Simulation summary

Within HISS, a cobalt dopant on a hafnium site (CoHf) in baddeleyite-type hafnium oxide (net spin 3 μB at charge +2 and 2 μB at charge +1, in a metastable form at charge +1) (remark: the same atoms are lower as another defect; the spin is unsure; a lower electronic state was found; such values missed their lab check) is found to have a vertical emission energy for radiative capture of an electron by the defect in charge state +2 of 4.47 eV.
The arsenic interstitial ($\mathrm{As_{i}}$) in silicon (net spin 1 μB at charge 0 and 0 μB at charge -1) was studied in HISS (remark: such values missed their lab check), where its vertical emission energy for radiative capture of an electron by the defect in charge state 0 equals 0.27 eV, its vertical defect-to-conduction-band transition energy, initial charge -1 equals 0.55 eV, its vertical optical emission energy, defect to valence band, charge -1 before capture equals 0.86 eV and its Franck-Condon photoionization energy for hole release from charge 0 equals 1.15 eV.
Within DD-r²SCAN, a vacancy of Si in alpha-quartz SiO2 [P3221] (net spin 1 μB at charge -3 and 0 μB at charge -4, in a metastable form at charge -4) (remark: an unsure charge correction; such values missed their lab check) is found to have a vertical emission energy for radiative capture of an electron by the defect in charge state -3 of 1.45 eV, a vertical defect-to-conduction-band transition energy, initial charge -4 of 4.97 eV, a vertical optical emission energy, defect to valence band, charge -4 before capture of 5.61 eV and a Franck-Condon photoionization energy for hole release from charge -3 of 9.14 eV.
A silicon dopant on a nitrogen site (SiN) in gallium nitride (net spin 1 μB at charge +2 and 2 μB at charge +1, in a metastable form at charge +2) was studied in HISS (remark: one charge is never the lowest (negative U); the same atoms are lower as another defect; such values missed their lab check), where its vertical emission energy for radiative capture of an electron by the defect in charge state +2 equals 2.76 eV, its vertical defect-to-conduction-band transition energy, initial charge +1 equals 3.90 eV, its vertical optical emission energy, defect to valence band, charge +1 before capture equals 0.16 eV and its Franck-Condon photoionization energy for hole release from charge +2 equals 1.30 eV.
Within HSE06, the iridium interstitial ($\mathrm{Ir_{i}}$) in beta-silicon nitride (net spin 1 μB at charge -2 and 0 μB at charge -3, in a metastable form at charge -3) (remark: one charge is never the lowest (negative U); such energies were too low in their lab check) is found to have a vertical emission energy for radiative capture of an electron by the defect in charge state -2 of 0.58 eV, a vertical defect-to-conduction-band transition energy, initial charge -3 of 2.02 eV, a vertical optical emission energy, defect to valence band, charge -3 before capture of 3.75 eV and a Franck-Condon photoionization energy for hole release from charge -2 of 5.19 eV.
A rhenium dopant on a zirconium site (ReZr) in baddeleyite (zirconia) (net spin 1 μB at charge -2 and 0 μB at charge -3) was studied in DD-r²SCAN (remark: one charge is never the lowest (negative U); the spin is unsure; the host also self-traps holes; such values missed their lab check), where its vertical optical emission energy, defect to valence band, charge -3 before capture equals 4.24 eV.